Calculated properties

r2SCAN+SOC gives Y₃Rh₂AuIn₃ (#189) (remark: doubtful: it includes the strain energy of another functional's geometry) a formation energy of -0.84 eV/atom.

PET-OMat-S (machine-learned potential) predicts that TaV₄S₈ (#12) (remark: doubtful: it relaxed to a cell whose proportions differ from the given one's by over 8%) has a formation energy of -0.95 eV/atom.

MACE-MPA-0 (machine-learned potential) gives ordered BaZn₂Si₁.₅Ge₀.₅O₇ (#6) a formation energy of -2.46 eV/atom.

r2SCAN predicts that SnSi₂Ge₃ (#12) has a formation energy of 0.08 eV/atom.

OFR2 gives In₆GaBi₂ (#12) (remark: doubtful: it includes the strain energy of another functional's geometry) a formation energy of 0.06 eV/atom.

PBEsol predicts that RbK2ReO4 (I-4) has a formation energy of -1.68 eV/atom.

r2SCAN+SOC gives VPt₄Pd₂ (#12) (remark: doubtful: it includes the strain energy of another functional's geometry) a formation energy of -0.26 eV/atom.

PET-MAD-S 1.6+D3(BJ) (machine-learned potential) gives Al3In3Ga2P2As6 (Cm) a formation energy of -0.46 eV/atom.